Calculated properties

| formula | symmetry | system | functional | remark | result |
|---|---|---|---|---|---|
| ZrN | #225 | free-standing 0.63 nm diameter [100] nanowire, 12 atoms per repeat, as Zr6N6 | PBEsol on rescaled r2SCAN geometries | not checked against measurements | formation energy per atom relative to the parent bulk crystal at 0 K 0.974 eV atom⁻¹; (E − E$_{bulk}$)/A at 0 K (A the nominal surface area) 2.08 J/m2 |
| gas-phase ion-pair formation e⁻ + Bi(NMe2)3 → Bi(NMe2)2⁺ + NMe2⁻ + e⁻ | - | - | PBE0-D3(BJ)//ωB97X-D3(BJ) | not checked against measurements | E$_{th}$ (thermochemical, 0 K) 7.55 eV |
| the gas-phase reaction AsH2(vinyl) → AsH + C2H4 | - | - | ωB97M(2)//PBE0-D3(BJ) | not checked against measurements; the products need a change of spin | single-step barrier height in enthalpy at 298 K 187.2 kJ mol⁻¹ |
| Si dangling bond with two Si and one O back bonds near the Si(001)/HfO$_{2}$ interface | - | 0.6 Å into the Si from interface 2, the lower (001) face of Si against HfO2, total charge +1, reaction: Si-H + H in a bond of the channel → bare Si + H2 | HISS + transition-state theory with a kT/h prefactor | one path at one site in one model; the same calculation in HSE06 missed its lab check | log10 of the ZPE-corrected forward rate constant in s⁻¹ at 125 °C -1.9; log10 of the ZPE-corrected forward rate constant in s⁻¹ at 400 °C 4.4; log10 of the backward rate constant in s⁻¹, including ZPE correction, at 125 °C 2.9; log10 of the backward rate constant in s⁻¹, including ZPE correction, at 400 °C 7.2 |
| gas-phase reaction SiH(OMe)3 → Si(OMe)3 + H | - | - | ωB97M(2)//PBE0-D3(BJ) | - | bond dissociation enthalpy (BDE) at 298 K 408.1 kJ mol⁻¹ |
| InGaZnO$_{4}$ in the amorphous phase | - | 13 O atoms (those within 4 Å of the defect) at an O vacancy holding one H (charge -1; as H on metal; the missing O was bonded to 1 In, 2 Ga and 1 Zn; nearest metals Ga at 1.8 Å, Ga at 2.1 Å, In at 2.3 Å, Zn at 2.4 Å and In at 3.7 Å) | r2SCAN meta-GGA | not checked against measurements; a learned potential made the glass; metals trap two of the electrons, and in HSE06 such forms are almost never as stable as charge +1; without the cell's charged background, about 0.2 eV higher per unit of positive charge | average initial-state O 1s core-level binding energy shift relative to the same atoms in the defect-free structure 0.09 eV |
| alpha-Ga$_{2}$O$_{3}$ | #167 | As dopant on a Ga site (As$_\text{Ga}$), charge +2 | HSE06 hybrid DFT | - | As self-force constant along the softest principal axis 33.2 eV/Å²; on-site IFC of As (intermediate axis) 36.8 eV/Å²; largest eigenvalue of the on-site force-constant matrix of As 36.8 eV/Å² |
| 1T-HfS$_{2}$ | - | W in an interstitial position (W$_\text{i}$) | HSE06 hybrid DFT | a lower state may be missing; a further charge may be stable; this method missed its lab check | lowest thermodynamically stable charge state 0.00 e |
| the gas-phase reaction SEt2 → SHEt + C2H4 | - | - | transition-state theory on ωB97M-V//PBE0-D3(BJ) | not checked against measurements | decadic logarithm of k∞ in s⁻¹ at a temperature of 200 °C -18.0; decadic logarithm of k∞ in s⁻¹ at a temperature of 300 °C -12.4; decadic logarithm of k∞ in s⁻¹ at a temperature of 400 °C -8.4 |
| clean ($\bar{1}$11) surface of monoclinic HfO$_{2}$ | - | ordered monolayer of the amine C8H19N (R-NH2 → RNH2*, R = octyl), 4.58 molecules per nm², 2 per cell | r2SCAN+rVV10 on rev-vdW-DF2 geometries | this kind of calculation missed its lab check; such changes were mostly too negative | work function change upon coating (vacuum level shift, no band bending) -2.74 eV |
| the reaction SiHI3* → SiHI2* + I* on Co/Si-terminated CoSi(100) | - | - | harmonic transition-state theory on RPBE//rev-vdW-DF2 | the barrier may be too low, as DFT didn't follow the whole path; it probably has a faster way to split | log10 of the backward rate constant in site⁻¹ s⁻¹ at 300 °C and unit coverages 4.9; log10 of the fraction of gas-phase collisions with the surface that lead to reaction at 300 °C 0.0 |
| Ti | P63/mmc | O migration by the interstitial mechanism | r2SCAN meta-GGA | this method missed its lab check on diffusivities | migration barrier for 3D diffusion without ZPE correction 2.25 eV; 3D migration energy barrier E$_{m}$ with zero-point correction 2.23 eV |
| H atom loss from gaseous CHF$_{2}$CH$_{2}$ to form CHF$_{2}$CH | - | parent molecule: 2,2-difluoroethyl radical | PBE0-D3(BJ)//ωB97X-D3(BJ) | not checked against measurements | bond dissociation energy at 0 K 4.63 eV |
| elementary step Si$_{2}$H$_{6}$* → SiH$_{3}$SiH$_{2}$* + H* on Cl-covered Mo(110) with 5.3 preadsorbed Cl atoms per nm² | - | 1.12 nm² cell | RPBE//rev-vdW-DF2 | the layer rearranges into a higher form than its reference, and a lower one may exist; an adsorbate has partly split; an adsorbed state may be short-lived; the top lies below the separated reactants or products | reverse activation barrier from the separately adsorbed products -0.11 eV |
| ZrO$_{2}$ with the antipolar Pbca structure | - | clamped to the polar phase's (001) plane at +1% biaxial strain, in its own lowest orientation | r2SCAN+rVV10 | - | Zr effective coordination number 6.8; mean Zr bond length 2.156 angstrom; O effective coordination number 3.4; mean O bond length 2.154 angstrom |
| Na adsorbed on free-standing single-layer InSe | - | - | HSE06 hybrid DFT | depends on the cell's size; the carrier is lower when delocalised; such values missed their lab check | transition level ε(0/-1) measured from the VBM 2.76 eV; transition level ε(0/-1) measured down from the CBM -0.50 eV; (0/-1) transition level referenced to vacuum -3.67 eV |
| SiCl$_{2}$OC(CH$_{3}$)(CHC(CH$_{3}$)(O))(a) fragmentation to acac(a) + SiCl$_{2}$(a) on (011)-oriented, Si-terminated RhSi (MnP type, axes chosen so that b < a < c) | - | acac: acetylacetonate | rev-vdW-DF2 | the saddle has no imaginary mode on a rigid slab | r(O···Si) of the scissile bond in the transition structure 1.85 angstrom; net Bader charge on the adsorbate in the activated complex -0.63 e; E$_{ZPE}$(TS) − E$_{ZPE}$(IS) -0.05 eV |
| CH2 adsorbed on Si-terminated tetragonal WSi2(112) | - | - | rev-vdW-DF2 | the surface itself rearranges | net QTAIM charge on the adsorbate -1.22 e; ΔΦ$_{ads}$ at an area of 1.24 nm² per adsorbate -0.20 eV; ω$_{max}$ of the adsorbate (harmonic) 3009 cm-1 |
| t-Hf$_{0.5}$Zr$_{0.5}$O$_{2}$:Sr (P42/nmc) with 3.12% Sr on the cation sublattice and 1.56% charge-compensating V_O on the O sublattice | - | clamped to the polar phase's (111) plane at -1% biaxial strain, in its own lowest orientation, one quasi-random Zr16Hf15SrO63 cell | r2SCAN+rVV10 | the tetragonal cell is distorted, and is tetragonal only on average | O effective coordination number 3.3; mean O bond length 2.141 angstrom |
| reaction of Si(OH)$_{3}$-OH with NH$_{3}$ in water that breaks the Si-O bond | - | 3 further explicit waters, etchant at 1 mol/L, associative path | PBE0-D3(BJ)/SMD//B3LYP-D4 | this method missed its lab check; in ωB97M-V/SMD it lies below a neighboring minimum, so is no barrier from that side | Gibbs free energy of TS2 (2 H transfers) relative to the separated reactants at 25 °C 96.1 kJ mol⁻¹; G$_{rel}$ of the 3rd TS (Si–O bond scission with H transfer, T = 25 °C, zero at isolated reactants) 102.9 kJ mol⁻¹ |
| gas-phase reaction [In(OMe)]2 → 2 In(OMe) | - | - | PBE0-D3(BJ) | not checked against measurements | heat of dissociation at 298 K 149.4 kJ mol⁻¹; reaction entropy ΔS$_{r}$ (298 K, 1 bar) 170 J/(mol K) |
| dehydrated a-SiO$_{2}$ (1.4 free OH nm⁻², strained and exposed Si) | - | reaction BCl3 → BCl2* + Cl*, 1.45 nm² cell | r2SCAN+rVV10 | not checked against measurements; one patch of a glass that a learned potential made; the slab has a lower form | ΔE$_{rxn}$ (separated reactants → adsorbed products) -2.00 eV |
| La-doped wurtzite Al$_{0.75}$Sc$_{0.25}$N with La on 8.33% of cation sites | - | (0001) film at 0% biaxial strain, one quasi-random Al32Sc12La4N48 cell, lowest unconstrained path found for polarization reversal in 48 formula units | GGA-PBEsol | not checked against measurements | polarization reversal barrier 61.7 meV per formula unit |
| Cu(110) slab, initially bare, with I surface coverage of 5.6 atoms per square nanometre | - | 0.72 nm² cell | rev-vdW-DF2//r2SCAN+rVV10 | r2SCAN+rVV10 missed its lab check on level shifts | WF 4.53 eV; Δφ vs. the unmodified surface -0.19 eV |
| BPSG oxide with atomic ratios B/Si = 3/14 and P/Si = 2/14 (simulation cell Si$_{28}$B$_{6}$P$_{4}$O$_{75}$) | - | one Xe atom | rev-vdW-DF2 on r2SCAN+rVV10 geometries | not checked against measurements; the glass is a bond-switching model; in some cells a lower path may be missing, or counted from a lower form of the glass | median E$_{a}$ for permeation (highest transition state on the easiest route through the glass vs. the free gas, n = 5 cells) 2.33 eV; activation energy for diffusion, from the most stable site to the top of the easiest path through the glass (median of 5 cells) 2.28 eV |
| amorphous Al$_{2}$O$_{3}$ with 7.2 OH/nm² | - | reaction O-[C4H12NSi]* + Ru(EtCp)2 → O-Ru(EtCp)* + [C4H12NSi]EtCp (Ru(EtCp)2 = bis(ethylcyclopentadienyl)ruthenium) at a full inhibitor layer of bis(dimethylamino)dimethylsilane (bound by SiMe2(NMe2)2 + H* → SiC4H12N* + C2H7N; 1.8 per nm²), 1.11 nm² cell, gas at 10 Pa | transition-state theory on r2SCAN+rVV10 | not checked against measurements; from a constrained structure, not a true saddle; one patch of a glass that a learned potential made; the slab has a lower form; with estimated vibrations | log10(ν / s⁻¹) of the reaction out of the adsorbed state at 250 °C 11.9; log10 of the forward rate constant from the adsorbed state (s⁻¹) at 250 °C -46.4 |
| an isolated pair of neutral Sr and Te atoms | - | lowest electronic state found, head-on collision, by centre-of-mass energy | scalar-relativistic MP2 | not checked against measurements | distance of closest approach at 1 eV 2.185 angstrom; distance of closest approach at 3 eV 2.082 angstrom; distance of closest approach at 10 eV 1.871 angstrom; distance of closest approach at 30 eV 1.579 angstrom; distance of closest approach at 100 eV 1.247 angstrom; distance of closest approach at 300 eV 0.956 angstrom |
| splitting of surface-bound SiCl$_{3}$CH$_{3}$ into surface-bound CH$_{3}$ and SiCl$_{3}$ on the Si-terminated (210) face of TiSi (b shortest, a longest) | - | - | rev-vdW-DF2 | not checked against measurements | surface reaction energy ΔE, each adsorbate in its own cell -0.61 eV |
| clean Si(111)-2×2 with adatoms | - | band of the Si-H stretch of SiH3 bonded to Si (one mode per cell) at the reacting site after the step Si2H6(g) → Si2H5* + H* (at an adatom and the nearest rest atom (bare Si and bare Si)), 1.5 nm² cell | rev-vdW-DF2 | the product may have lower forms | harmonic wavenumber 2131 cm-1 |
| amorphous Ta$_{2}$O$_{5}$ with 4.7 OH/nm² | - | reaction MoF6 → MoF5* + F* (with one of the surface's O pulled off it and onto the Mo in the product's settled form), 1.27 nm² cell, gas at 10 Pa | transition-state theory on rev-vdW-DF2//r2SCAN+rVV10 | this method missed its lab check on sticking probabilities; includes a surface proton's move; one patch of a glass that a learned potential made; the product can fall back, so it assumes a further step that takes 1 s; the slab has a lower form; with estimated vibrations | log10 of net reaction events per site per second at 150 °C, disregarding competing reactions 2.7; log10 of net reaction events per site per second at 250 °C, disregarding competing reactions 0.4; log10 of net reaction events per site per second at 350 °C, disregarding competing reactions -1.9; log10 of net reaction events per site per second at 450 °C, disregarding competing reactions -3.5 |
| reaction TaCl$_{3}$(OH)(g) + e⁻ → TaCl$_{2}$(OH)(g) + Cl⁻(g) | - | - | CCSD(T)//ωB97X-D3(BJ) | not checked against measurements; a ground state's spin is unsure | E$_{th}$ (thermochemical, 0 K) 0.66 eV |
| HfSn | #198 | r2SCAN structure | LAK | the lattice has imaginary phonons at 295 K in one or more functionals | mean Fermi velocity v$_{F}$ 3.68 ×10⁵ m/s |